compound  symmetry  case  functional  remark  result
clean Mo(110) surface  -  C atom (bonded to 3 H and C) of intact adsorbed EtSH, surface coverage 0.89 nm⁻²  r²SCAN ΔSCF on r²SCAN+rVV10 geometries  not checked against measurements; at best metastable, as a reacted form is lower  initial-state part of the C 1s shift (relative to C bonded to 3 H and C in gaseous EtSH, after adding the adsorbate-free surface's work function) 1.09 eV
EtOH adsorbed on β-Si3N4(0001) with 6.0 OH and 6.0 NH per nm²  -  molecularly adsorbed at 0.67 per nm²  RPA+rSE@PBEsol//r²SCAN+rVV10  not checked against measurements; the surface is metastable, as it has a lower form  E_slab+ads − E_slab − E_ads,free -0.74 eV
4H-silicon carbide  -  Mg_Si–Oᵢ complex, 4H structure, charge state -2, defect point group C1  DFT-r2SCAN  -  length of the defect's O-C bond 1.414 Å; net integrated spin magnetization 0 μ_B
free-standing (1̄01) slab of monoclinic (P21/c) HfO₂ with 8 cation layers  -  NH substituted for O on both faces, 3 per face per 35 Å² cell  HSE06 on r²SCAN+rVV10 geometries  not checked against measurements; sensitive to the arrangement of H; the k-mesh can miss a band edge  VBM depth below the mean vacuum level of the two faces 5.29 eV; E_vac − E_CBM averaged over both faces 0.78 eV; computed electronic band gap (counting any surface states) 4.5 eV
β-gallium oxide  -  P_O, charge 0, spin 1/2, on the O site with 3 Ga at a mean 1.91 Å, about Cs symmetry, nucleus: Ga with 6 O at 1.94 to 2.08 Å, 4.51 Å from the atom with the most spin, mean of 2 alike  r²SCAN on HSE06 geometries  this charge is never the stable one; the isotropic part lacks core polarization; in a test radical the isotropic part was over 25% off the all-electron value  isotropic hyperfine parameter a(⁶⁹Ga) 21.9 MHz; dipolar hyperfine coupling T(⁶⁹Ga) (A∥ = A_iso + 2T) 2.00 MHz
NH₃* + O* → NH₂* + OH* on Ru(0001) predosed to 7.9 O per nm²  -  simulation cell of 1.02 nm² in the surface plane  harmonic transition-state theory on RPBE//rev-vdW-DF2  no saddle was found on the path  log10(k_rev/s⁻¹) at 300 °C, per site at unit coverages 10.8
alpha-gallium nitride  -  Pdᵢ  DD-RSH-CAM  a lower state may be missing; a further charge may be stable; this method missed its lab check  lowest stable net charge 0.00 e
zinc-blende-type Al₀.₆₇Sc₀.₃₃N alloyed with Ga at a cation fraction of 25%  -  fully relaxed Al₂₀Sc₁₆Ga₁₂N₄₈ supercell, one special quasi-random structure  DFT-r2SCAN  -  lattice constant a 4.569 Å
otherwise clean Ge(001)-2×1, with one Sn atom as the first atom's partner in its dimer  -  reaction H* + H* → H2(g) (recombinative desorption) at neighbouring atoms of two dimers in one row (Ge-H and Ge-H), 2.56 nm² cell  transition-state theory on r²SCAN+rVV10  this method missed its lab check on barriers  log10 k (k in s⁻¹) at 300 °C 0.3; log10 k (k in s⁻¹) at 400 °C 2.2; log10 k (k in s⁻¹) at 500 °C 3.6
NiSi (nickel monosilicide)  Pnma, orthorhombic  free-standing 0.67 nm thick (010) film, 4-atomic-layer slab, ordered F adsorption on the top side at a coverage of 3.5 × 10¹⁴ atoms/cm²  PBEsol on rescaled r²SCAN geometries  -  DOS at EF per conductor atom 0.370 states/(eV atom)
a-In-Ga-O (cation ratio In:Ga = 1:1)  -  In atom (neighbours O at 2.12, 2.13, 2.18, 2.19 and 2.29 Å; nearest metal Ga at 3.06 Å; 5.94 Å from the defect) at an O vacancy holding one H (charge 0; as H on metal; the missing O was bonded to 3 In; nearest metals In at 1.9 Å, In at 2.1 Å, Ga at 3.2 Å, In at 3.3 Å and In at 3.5 Å)  DFT-r2SCAN  not checked against measurements; a learned potential made the glass; it may ionize in a larger cell; this method's Ga and In couplings were 30 to 70% too small in two measured radicals; the isotropic part lacks core polarization; this form is never the stable one in HSE06  ¹¹⁵In hyperfine tensor average (Axx + Ayy + Azz)/3 126 MHz; ¹¹⁵In HFCC (smallest-magnitude principal component) 125 MHz; ¹¹⁵In HFCC (intermediate-magnitude principal component) 126 MHz; ¹¹⁵In hyperfine interaction along the principal axis of strongest coupling 126 MHz
S + Ag system (two neutral atoms in free space)  -  sign convention: + for a positive Ag end, state: lowest found  scalar-relativistic r²SCAN  -  dipole moment function μ(R) at R = 0.6 Å 0.42 D; dipole moment function μ(R) at R = 0.7 Å 0.17 D; dipole moment function μ(R) at R = 0.8 Å 1.34 D; dipole moment function μ(R) at R = 0.9 Å 1.50 D; dipole moment function μ(R) at R = 1 Å 1.76 D; dipole moment function μ(R) at R = 1.1 Å 0.76 D